Computed values

Formula  Case  Theory  Remark  Result
the aqueous cleavage of the Ge-Si bond of Ge(SiH3)(OH)2-SiH3 (a cluster model of SiGe) by HF  4 further explicit waters, etchant at 1 mol/L, direct path with no adduct  PBE0-D3(BJ)/SMD//B3LYP-D4  this method missed its lab check; the change with temperature is unreliable; ωB97M-V's barriers for Ge and SiGe are far above those from measured etch rates  log10 of the Eyring rate constant per bond (s⁻¹) at 80 °C and 1 M etchant -10.2
the aqueous oxidation of the Si-P bond of SiH2(OH)-PH2 (a cluster model of phosphorus-doped silicon) by H2O2 with F⁻  3 further explicit waters, etchant at 1 mol/L, its parts already together, multistep oxidation  r2SCAN-D4/SMD//B3LYP-D4  this method missed its lab check; the change with temperature is unreliable  log10(k_Eyring/s⁻¹) per bond at 80 °C with 1 mol/L pre-associated etchant 4.4
Si-N cleavage by F⁻(aq) + NH₄⁺(aq) in Si(OH)₃-NHSi(OH)₃ (SiN cluster model)  3 further explicit waters, etchant at 1 mol/L, its parts already together, associative path  ωB97M-V/C-PCM//B3LYP-D4  this method missed its lab check; the change with temperature is unreliable; ωB97M-V's Si-N barriers are far below those from measured etch rates  log10(k_Eyring/s⁻¹) per bond at 80 °C with 1 mol/L pre-associated etchant 6.7
scission of the Si-N bond of Si(NH₂)₃-NH₂ (a Si3N4 model cluster) by HF₂⁻ in aqueous solution  2 further explicit waters, etchant at 1 mol/L, associative path  LC-ωPBE-D3(BJ)/SMD//B3LYP-D4  this method missed its lab check; the change with temperature is unreliable; ωB97M-V's Si-N barriers are far below those from measured etch rates  log10 of the Eyring rate constant per bond (s⁻¹) at 80 °C and 1 M etchant 5.1
aqueous oxidation of the Si-As bond of SiH2(OH)-AsH2 (a cluster model of arsenic-doped silicon) by H2SO5  3 further explicit waters, etchant at 1 mol/L, its parts already together, multistep oxidation  PBE0-D3(BJ)/SMD//B3LYP-D4  this method missed its lab check; the change with temperature is unreliable; B3LYP-D4 and ωB97M-V disagree, so the saddle may be misplaced  log10(k_Eyring/s⁻¹) per bond at 80 °C with 1 mol/L pre-associated etchant 2.1; log10(k_Eyring/s⁻¹) per bond at 130 °C with 1 mol/L pre-associated etchant 2.3
the aqueous cleavage of the Ge-O bond of Ge(OH)F2-OSiH3 (a cluster model of SiGe's oxide) by HF2⁻  3 further explicit waters, etchant at 1 mol/L, associative path  PBE0-D3(BJ)/SMD//B3LYP-D4  this method missed its lab check; the change with temperature is unreliable  log10 of the Eyring rate constant per bond (s⁻¹) at 80 °C and 1 M etchant 6.7
H₂PO₄⁻ attack in water that opens the Si(OH)₂O(SiH₂O) ring (a cluster mimicking strained SiO₂) at the Si–O bond of Si(OH)₂-O  3 further explicit waters, etchant at 1 mol/L, associative path  r2SCAN-D4/SMD//B3LYP-D4  this method missed its lab check; the change with temperature is unreliable  log10 of the Eyring rate constant per bond (s⁻¹) at 80 °C and 1 M etchant 11.4; log10 of the Eyring rate constant per bond (s⁻¹) at 160 °C and 1 M etchant 9.9
the aqueous cleavage of the Zn-Te bond of Zn(OH)(H2O)2-TeH (a cluster model of ZnTe) by water  3 further explicit waters, in pure water, hydrolysis  LC-ωPBE-D3(BJ)/SMD//B3LYP-D4  this method missed its lab check; the change with temperature is unreliable; the vibrations don't confirm a saddle; the metal has fewer neighbors than in many solids, so may react far more easily than its film; the metal may hold too few waters; ωB97M-V's barriers on metals are below measured ones  lg(k/s⁻¹) per bond from Eyring theory in pure H2O at 80 °C 4.8; lg(k/s⁻¹) per bond from Eyring theory in pure H2O at 160 °C 4.4
scission of the Si-N bond of SiF₃-NHSiH₃ (a Si3N4 model cluster) by OH⁻ in aqueous solution  2 further explicit waters, etchant at 1 mol/L, associative path  PBE0-D3(BJ)/SMD//B3LYP-D4  this method missed its lab check; the change with temperature is unreliable; ωB97M-V's Si-N barriers are far below those from measured etch rates  log10 of the Eyring rate constant per bond (s⁻¹) at 80 °C and 1 M etchant 5.1
the aqueous cleavage of the Si-Ge bond of Si(GeH3)(OH)F-GeH3 (a cluster model of SiGe) by water  3 further explicit waters, in pure water, associative path  ωB97M-V/C-PCM//B3LYP-D4  this method missed its lab check; the change with temperature is unreliable; ωB97M-V's barriers for Ge and SiGe are far above those from measured etch rates  lg(k/s⁻¹) per bond from Eyring theory in pure H2O at 80 °C -0.2; lg(k/s⁻¹) per bond from Eyring theory in pure H2O at 160 °C 0.5
aqueous cleavage of the Si-Si bond of Si(OH)₂-Si on an edge of a ten-atom silicon cage capped with H, as on a (100) face (a cluster model of silicon), by water (helped by NH₃)  3 further explicit waters, etchant at 1 mol/L, associative path  r2SCAN-D4/SMD//B3LYP-D4  this method missed its lab check; the change with temperature is unreliable  log10 of the Eyring rate constant per bond (s⁻¹) at 80 °C and 1 M etchant 5.6
W-O bond breaking by F⁻(aq) in WO₃ modeled as a WO₂(OH)-OWO₂OH cluster  no further explicit waters, etchant at 1 mol/L, a path on which the metal first binds the new group  ωB97M-V/C-PCM//B3LYP-D4  this method missed its lab check; the change with temperature is unreliable; the metal has fewer neighbors than in many solids, so may react far more easily than its film; the metal may hold too few waters; with so few waters the barrier may be far off; ωB97M-V's barriers on metals are below measured ones; forms with a further bridge, which can be much lower, were left out  log10 of the Eyring rate constant per bond (s⁻¹) at 80 °C and 1 M etchant 8.2
cleavage of the Si–Si bond in the Si cluster model Si(OH)₃-SiH₂F by aqueous HF₂⁻  3 further explicit waters, etchant at 1 mol/L, associative path  DLPNO-CCSD(T)/CBS//B3LYP-D4 plus ωB97M-V/SMD solvation  this method missed its lab check; the change with temperature is unreliable  log10 of the Eyring rate constant per bond (s⁻¹) at 80 °C and 1 M etchant 1.4
wet-chemical oxidation of the Si-Ge bond of the SiGe model cluster SiH(GeH₃)₂-GeH₃ by AcOOH with HF in water  3 further explicit waters, etchant at 1 mol/L, its parts already together, one-step oxidation  LC-ωPBE-D3(BJ)/SMD//B3LYP-D4  this method missed its lab check; the change with temperature is unreliable; ωB97M-V's barriers for Ge and SiGe are far above those from measured etch rates  log10(k_Eyring/s⁻¹) per bond at 80 °C with 1 mol/L pre-associated etchant -9.7
the aqueous cleavage of the Cd-S bond of Cd(OH)(H2O)2-SH (a cluster model of CdS) by HCl  3 further explicit waters, etchant at 1 mol/L, its parts already together, a path on which the metal first binds the new group  r2SCAN-D4/SMD//B3LYP-D4  this method missed its lab check; the change with temperature is unreliable; the metal has fewer neighbors than in many solids, so may react far more easily than its film; the metal may hold too few waters; ωB97M-V's barriers on metals are below measured ones  log10(k_Eyring/s⁻¹) per bond at 80 °C with 1 mol/L pre-associated etchant 4.2
cleavage of the Si–Si bond in the Si cluster model SiF₃-SiH₂OH by aqueous OH⁻  3 further explicit waters, etchant at 1 mol/L, associative path  r2SCAN-D4/SMD//B3LYP-D4  this method missed its lab check; the change with temperature is unreliable  log10 of the Eyring rate constant per bond (s⁻¹) at 80 °C and 1 M etchant -2.3
the aqueous cleavage of the Si-H bond of Si(SiH3)3-H (a cluster model of silicon) by F⁻  2 further explicit waters, etchant at 1 mol/L, associative path  ωB97M-V/C-PCM//B3LYP-D4  this method missed its lab check; the change with temperature is unreliable  log10 of the Eyring rate constant per bond (s⁻¹) at 80 °C and 1 M etchant -4.6
titanium silicate model compound Si(OH)₃-OTi(OH)₃ undergoing Si–O cleavage by OH⁻ in aqueous medium  3 further explicit waters, etchant at 1 mol/L, associative path  r2SCAN-D4/SMD//B3LYP-D4  this method missed its lab check; the change with temperature is unreliable; the metal has fewer neighbors than in many solids, so may react far more easily than its film; the metal may hold too few waters; forms with a further bridge, which can be much lower, were left out  log10 of the Eyring rate constant per bond (s⁻¹) at 80 °C and 1 M etchant 3.1
wet-etch step in which aqueous HF₂⁻ breaks the Si-O bond of the SiO₂ cluster model Si(OH)₂F-OSi(OH)₃  no further explicit waters, etchant at 1 mol/L, associative path  r2SCAN-D4/SMD//B3LYP-D4  this method missed its lab check; the change with temperature is unreliable; with so few waters the barrier may be far off  log10 of the Eyring rate constant per bond (s⁻¹) at 80 °C and 1 M etchant 7.3
the aqueous cleavage of the Si-O bond of Si(OSiH3)2F-OSiH3 (a cluster model of SiO2) by acid hydrolysis with H3O⁺  3 further explicit waters, etchant at 1 mol/L, associative path  LC-ωPBE-D3(BJ)/SMD//B3LYP-D4  this method missed its lab check; the change with temperature is unreliable; probably too high, as the hydronium must stay beside the bond  log10 of the Eyring rate constant per bond (s⁻¹) at 80 °C and 1 M etchant -1.8; log10 of the Eyring rate constant per bond (s⁻¹) at 160 °C and 1 M etchant -1.1
aqueous-phase In–As bond scission in the InAs cluster model In(OH)₂(H₂O)-AsH₂ by CH3COOH  3 further explicit waters, etchant at 1 mol/L, a path on which the metal first binds the new group  ωB97M-V/C-PCM//B3LYP-D4  this method missed its lab check; the metal has fewer neighbors than in many solids, so may react far more easily than its film; the metal may hold too few waters; ωB97M-V's barriers on metals are below measured ones  log10 of the Eyring rate constant per bond (s⁻¹) at 25 °C and 1 M etchant -8.4
aqueous cleavage of the Si-N bond of SiCl(OH)2-NHSiH3 (a cluster model of nitride with leftover Cl) by water (helped by NH3)  3 further explicit waters, etchant at 1 mol/L, associative path  ωB97M-V/C-PCM//B3LYP-D4  this method missed its lab check; the change with temperature is unreliable; ωB97M-V's Si-N barriers are far below those from measured etch rates  log10 of the Eyring rate constant per bond (s⁻¹) at 80 °C and 1 M etchant 1.3
the aqueous oxidation of the Si-Si bond of SiH(OH)-SiH2 in the ring SiH(OH)(SiH2)5 (a cluster model of amorphous silicon) by HO2⁻  3 further explicit waters, etchant at 1 mol/L, multistep oxidation  PBE0-D3(BJ)/SMD//B3LYP-D4  this method missed its lab check; the change with temperature is unreliable  log10 of the Eyring rate constant per bond (s⁻¹) at 80 °C and 1 M etchant 6.7
reaction of NH₂OH, via its O atom, with the TiO₂ cluster model Ti(OH)₃-OTi(OH)₃ that breaks the Ti–O bond in aqueous solution  3 further explicit waters, etchant at 1 mol/L, a path on which the metal first binds the new group  r2SCAN-D4/SMD//B3LYP-D4  this method missed its lab check; the change with temperature is unreliable; the metal has fewer neighbors than in many solids, so may react far more easily than its film; the metal may hold too few waters; ωB97M-V's barriers on metals are below measured ones; forms with a further bridge, which can be much lower, were left out  log10 of the Eyring rate constant per bond (s⁻¹) at 80 °C and 1 M etchant 6.1